We ran r2SCAN meta-GGA on CuInO3 (R3m) and found that its V_zz(Cu) is 13.5 ×10²¹ V/m², its asymmetry parameter η of the Cu EFG tensor is 0.00, its abs(C_Q) for Cu is 72.0 MHz, its highest NQR transition frequency for Cu is 36.0 MHz, its V_zz(In) is 9.67 ×10²¹ V/m² and its asymmetry parameter η of the In EFG tensor is 0.00. We ran r2SCAN meta-GGA on TiRhPdIn (I-4m2) and found that its V_zz(Pd) is -1.58 ×10²¹ V/m², its asymmetry parameter η of the Pd EFG tensor is 0.00, its abs(C_Q) for Pd is 25.2 MHz, its highest NQR transition frequency for Pd is 7.56 MHz, its V_zz(In) is 0.30 ×10²¹ V/m² and its asymmetry parameter η of the In EFG tensor is 0.00. When BLaPtRh3 (#191) is calculated with r2SCAN meta-GGA, the V_zz(Rh) is -8.85 ×10²¹ V/m², the asymmetry parameter η of the Rh EFG tensor is 0.70, the V_zz(B) is -0.48 ×10²¹ V/m², the asymmetry parameter η of the B EFG tensor is 0.00, the abs(C_Q) for B is 0.469 MHz and the highest NQR transition frequency for B is 0.235 MHz. When Nb2Si5W4 (#72) is calculated with r2SCAN meta-GGA, the V_zz(Nb) is 2.26 ×10²¹ V/m², the asymmetry parameter η of the Nb EFG tensor is 0.34, the abs(C_Q) for Nb is 17.5 MHz and the highest NQR transition frequency for Nb is 2.89 MHz. We ran r2SCAN meta-GGA on PtAsO4 (I41md) and found that its V_zz(As) is 6.95 ×10²¹ V/m², its asymmetry parameter η of the As EFG tensor is 0.72, its abs(C_Q) for As is 52.3 MHz and its highest NQR transition frequency for As is 28.3 MHz. We ran r2SCAN meta-GGA on GeHf2 (#140) and found that its V_zz(Hf) is 4.46 ×10²¹ V/m², its asymmetry parameter η of the Hf EFG tensor is 0.98, its abs(C_Q) for Hf is 364 MHz, its highest NQR transition frequency for Hf is 69.9 MHz, its V_zz(Ge) is 12.6 ×10²¹ V/m² and its asymmetry parameter η of the Ge EFG tensor is 0.00. We ran r2SCAN meta-GGA on Ru2GaAs (P4/mmm) and found that its V_zz(Ru) is 0.55 ×10²¹ V/m², its asymmetry parameter η of the Ru EFG tensor is 0.00, its abs(C_Q) for Ru is 6.07 MHz, its highest NQR transition frequency for Ru is 1.82 MHz, its V_zz(Ga) is 0.72 ×10²¹ V/m² and its asymmetry parameter η of the Ga EFG tensor is 0.00. We ran r2SCAN meta-GGA on Ba3InMg2 (#65) and found that its V_zz(Mg) is -0.22 ×10²¹ V/m², its asymmetry parameter η of the Mg EFG tensor is 0.92, its abs(C_Q) for Mg is 1.05 MHz, its highest NQR transition frequency for Mg is 0.281 MHz, its V_zz(In) is 4.40 ×10²¹ V/m² and its asymmetry parameter η of the In EFG tensor is 0.39. When Ag2AuSn4 (#12) is calculated with r2SCAN meta-GGA, the V_zz(Ag) is 1.14 ×10²¹ V/m² and the asymmetry parameter η of the Ag EFG tensor is 0.38. When BaPd2As2 (I4/mmm) is calculated with r2SCAN meta-GGA, the V_zz(Ba) is -0.66 ×10²¹ V/m², the asymmetry parameter η of the Ba EFG tensor is 0.00, the abs(C_Q) for Ba is 3.78 MHz and the highest NQR transition frequency for Ba is 1.89 MHz. When Ge6Ir7Y4 (#229) is calculated with r2SCAN meta-GGA, the V_zz(Y) is 14.9 ×10²¹ V/m², the asymmetry parameter η of the Y EFG tensor is 0.00, the V_zz(Ge) is 1.26 ×10²¹ V/m², the asymmetry parameter η of the Ge EFG tensor is 0.00, the abs(C_Q) for Ge is 5.97 MHz and the highest NQR transition frequency for Ge is 0.996 MHz. We ran r2SCAN meta-GGA on ordered Ba0.5Ca0.5Pd2 (#216) and found that its V_zz(Ba) is 0.00 ×10²¹ V/m² and its V_zz(Ca) is 0.00 ×10²¹ V/m². When F6O9Si2TiY4 (#63) is calculated with r2SCAN meta-GGA, the V_zz(Ti) is -3.87 ×10²¹ V/m², the asymmetry parameter η of the Ti EFG tensor is 0.14, the abs(C_Q) for Ti is 23.1 MHz, the highest NQR transition frequency for Ti is 4.95 MHz, the V_zz(Si) is -1.84 ×10²¹ V/m² and the asymmetry parameter η of the Si EFG tensor is 0.34. We ran r2SCAN meta-GGA on Zr3RhPt2Zn3 (P-62m) and found that its V_zz(Zn) is 2.63 ×10²¹ V/m², its asymmetry parameter η of the Zn EFG tensor is 0.00, its abs(C_Q) for Zn is 7.77 MHz and its highest NQR transition frequency for Zn is 2.33 MHz. When Au2Pd5Zr (#55) is calculated with r2SCAN meta-GGA, the V_zz(Zr) is 3.95 ×10²¹ V/m², the asymmetry parameter η of the Zr EFG tensor is 0.43, the abs(C_Q) for Zr is 16.8 MHz and the highest NQR transition frequency for Zr is 4.87 MHz. We ran r2SCAN meta-GGA on ScAuGa (P-62m) and found that its V_zz(Sc) is -1.54 ×10²¹ V/m², its asymmetry parameter η of the Sc EFG tensor is 0.32, its abs(C_Q) for Sc is 8.18 MHz, its highest NQR transition frequency for Sc is 1.73 MHz, its V_zz(Ga) is -4.22 ×10²¹ V/m² and its asymmetry parameter η of the Ga EFG tensor is 0.97. We ran r2SCAN meta-GGA on AlMo6V2 (#12) and found that its V_zz(V) is -2.25 ×10²¹ V/m², its asymmetry parameter η of the V EFG tensor is 0.75, its abs(C_Q) for V is 2.83 MHz, its highest NQR transition frequency for V is 0.570 MHz, its V_zz(Al) is 0.45 ×10²¹ V/m² and its asymmetry parameter η of the Al EFG tensor is 0.92. When AgAl2BrTe3 (#8) is calculated with r²SCAN+rVV10, the V_zz(Ag) is -6.20 ×10²¹ V/m², the asymmetry parameter η of the Ag EFG tensor is 0.78, the V_zz(Br) is 27.6 ×10²¹ V/m², the asymmetry parameter η of the Br EFG tensor is 0.51, the abs(C_Q) for Br is 206 MHz and the highest NQR transition frequency for Br is 108 MHz. When CoCrGe (#62) is calculated with r2SCAN meta-GGA, the V_zz(Cr) is -0.62 ×10²¹ V/m², the asymmetry parameter η of the Cr EFG tensor is 0.29, the abs(C_Q) for Cr is 2.24 MHz, the highest NQR transition frequency for Cr is 1.14 MHz, the V_zz(Co) is -1.93 ×10²¹ V/m² and the asymmetry parameter η of the Co EFG tensor is 0.18. When AgNbRb2Te4 (#70) is calculated with r²SCAN+rVV10, the V_zz(Nb) is -1.51 ×10²¹ V/m², the asymmetry parameter η of the Nb EFG tensor is 0.34, the abs(C_Q) for Nb is 11.7 MHz, the highest NQR transition frequency for Nb is 1.93 MHz, the V_zz(Te) is 13.4 ×10²¹ V/m² and the asymmetry parameter η of the Te EFG tensor is 0.51. We ran r2SCAN meta-GGA on Mg3Au2Bi (P4/mmm) and found that its V_zz(Bi) is -28.1 ×10²¹ V/m², its asymmetry parameter η of the Bi EFG tensor is 0.00, its abs(C_Q) for Bi is 287 MHz and its highest NQR transition frequency for Bi is 47.9 MHz. When NSnSr (#129) is calculated with r2SCAN meta-GGA, the V_zz(Sr) is 1.82 ×10²¹ V/m², the asymmetry parameter η of the Sr EFG tensor is 0.00, the abs(C_Q) for Sr is 13.4 MHz, the highest NQR transition frequency for Sr is 2.24 MHz, the V_zz(Sn) is -19.0 ×10²¹ V/m² and the asymmetry parameter η of the Sn EFG tensor is 0.00. When BaYZn2Ge2 (P-3m1) is calculated with r2SCAN meta-GGA, the V_zz(Ba) is -7.35 ×10²¹ V/m², the asymmetry parameter η of the Ba EFG tensor is 0.00, the abs(C_Q) for Ba is 42.0 MHz, the highest NQR transition frequency for Ba is 21.0 MHz, the V_zz(Y) is 0.97 ×10²¹ V/m² and the asymmetry parameter η of the Y EFG tensor is 0.00. When Rh2SiV (#139) is calculated with r2SCAN meta-GGA, the V_zz(Rh) is 2.12 ×10²¹ V/m², the asymmetry parameter η of the Rh EFG tensor is 0.00, the V_zz(V) is 1.11 ×10²¹ V/m², the asymmetry parameter η of the V EFG tensor is 0.00, the abs(C_Q) for V is 1.40 MHz and the highest NQR transition frequency for V is 0.299 MHz.